According to r2SCANh, Mg2SeS (#115) has a net magnetic moment μ of 0.0 μB per atom.